CrGa2 (space group P6/mmm)
functional: DFT (PBEsol)
lowest optical phonon at the zone centre (negative if imaginary): -25.84 cm⁻¹